Computed values

According to r2SCAN meta-GGA, the Ti$_4$TaN$_4$ (001) surface (#87) has an E$_{vac}$ − E$_F$ of 2.9 eV.
At the r2SCAN meta-GGA level, La$_{12}$Rh$_6$Bi (#204) shows a magnetization M of 0.0 μ_B/atom.
At the r²SCAN+rVV10 level, Mg2AgB2 (R-3m) shows a volume per atom of 13 Å^3/atom.
At the Boltzmann equation in PET-MAD, on a structure that the potential relaxed and DFT didn't level, GeNb2TeO10 (P1) (temperature: 300) shows an average lattice thermal conductivity at room temperature from the Boltzmann transport equation with a machine-learned potential of 9.55 W/(m·K), a BTE-calculated κ$_{latt}$ in the direction of easiest heat flow at room temperature (ML interatomic potential) of 12.47 W/(m·K), a lowest principal lattice thermal conductivity (LTC) at room temperature from a phonon BTE calculation with a machine learning potential (MLP) of 6.80 W/(m·K), a lattice thermal conductivity anisotropy ratio κ$_{max}$/κ$_{min}$ at room temperature (BTE, machine-learned potential) of 1.83, a Tr(κ$_L$)/3 of the isotope-pure crystal at room temperature from the phonon Boltzmann equation with an ML interatomic potential of 9.61 W/(m·K) and an average fractional linewidth Γ/ω at room temperature from the phonon BTE with an ML potential of 1.40 %.
At the r2SCAN meta-GGA level, La$_3$Rh$_2$As$_2$O$_4$ (#139) shows a volume per atom of 18 Å^3/atom.
At the r²SCAN+rVV10 level, L12 LaSn$_3$ (#221) shows an enthalpy of formation of -0.6 eV per atom. In the lab, it shows a formation enthalpy of -60.25 kcal/mol, or -0.6532 eV/atom (AuCu3 type, 298 K, DTA).
At the r2SCAN meta-GGA level, the NaTaO$_2$ (0001) surface (#194) shows a surface formation energy of 1.0 J m-2.
At the r²SCAN+U level, Ni$_2$TiO$_4$ (#227) shows a crystal density of 5.23 g/cm^3 and an energy relative to competing phases of 3 meV atom⁻¹.
At the r2SCAN meta-GGA level, CsMoF4 (P21/c) (temperature: 300) shows a four-phonon scattering rate of heat-carrying phonons normalized to their total rate at room temperature (Boltzmann equation, r2SCAN functional) of 17.6 % and a thermal-conductivity-weighted median phonon mean free path at room temperature from r2SCAN BTE calculations of 10.7 nm.
At the r²SCAN, from the optical spectrum level, Ni$_2$RhIr$_2$ (#12) (wavelength: 633, thickness: 10) shows a Drude plasma energy ħω_p of 4.07 eV.
At the r2SCAN meta-GGA level, the RbBa$_3$O$_2$ (010) surface (#63) shows an E$_{vac}$ − E$_F$ of 2.4 eV.
At the r2SCAN meta-GGA level, La$_3$AuIn$_2$Se$_8$ (#122) shows an enthalpy of formation of -1.5 eV per atom.
At the r2SCAN meta-GGA level, Mg$_2$Ni$_9$Ga$_8$ (#191) shows a magnetization M of 0.0 μ_B/atom.
According to HSE06 hybrid DFT, GdYCu$_2$O$_4$ (#166) (temperature: 300) has a HSE06-BTE ratio of four-phonon to total scattering for heat-conducting modes at room temperature of 9.7 % and a HSE06 BTE mean free path Λ$_{50}$ at 50% thermal conductivity accumulation at room temperature of 271.4 nm.
At the DFT (PBEsol) level, the MgAl$_3$GeN$_5$ (100) surface (#4) shows a surface formation energy of 2.0 J m-2.
At the r²SCAN+D4 level, NbOI$_2$ (#5) shows a magnetization M of 0.0 μ_B/atom.
At the HSE06 hybrid DFT level, Pb$_2$SeS (#166) shows a magnetization M of 0.0 μ_B/atom.
At the r²SCAN+rVV10 level, V$_2$O$_5$ (#135) shows an enthalpy of formation of -2.5 eV per atom. Experiment gives V2O5 (Pmmn) a formation enthalpy of -1558 kJ/mol (298 K).
According to r2SCAN meta-GGA, Cu$_9$Al$_3$Ge (#111) has a crystal density of 7.45 g/cm^3, an energy relative to competing phases of 37 meV atom⁻¹, a cohesive energy (E$_{coh}$) of 3.97 eV per atom and a Fermi-level density of states of 0.20 per eV per atom.
According to r²SCAN+rVV10, BaCaCdSb$_2$ (#36) has a volume per atom of 34 Å^3/atom.
According to r2SCAN meta-GGA, Y$_2$GaAl$_5$ (#38) has a volume per atom of 20 Å^3/atom.
According to r²SCAN+U, Sr$_2$WO$_5$ (#19) (temperature: 300) has a phonon thermal conductivity κ$_{ph}$ in the direction where it is highest, from the Boltzmann equation with r2SCAN+U at room temperature of 1.48 W/(m·K), an average κ$_L$ at room temperature without isotope scattering (r2SCAN+U, phonon BTE) of 1.10 W/(m·K), a four-phonon contribution to the total scattering rate of heat-carrying phonons at room temperature (BTE, r2SCAN+U) of 17.9 %, a MFP above which phonons contribute half of κ$_L$ at room temperature from the Boltzmann transport equation with r²SCAN+U of 1.4 nm, a κ$_{ph}$,a (300 K, r2SCAN+U BTE) of 0.85 W/(m·K) and a b-axis lattice thermal conductivity κ$_l$ at room temperature from Boltzmann transport theory at the r²SCAN+U level of 0.95 W/(m·K).
At the the bands' velocities (r²SCAN, with PBEsol's spin-orbit correction) level, Hf$_3$SiN (#63) shows an unscreened free-carrier plasma energy (r2SCAN meta-GGA, any SOC correction included) of 3.40 eV.
According to rev-vdW-DF2, Sb$_4$Te$_3$ (#166) has a crystal density of 6.38 g/cm^3, an energy relative to competing phases of 4 meV atom⁻¹ and a Fermi-level density of states of 0.03 per eV per atom.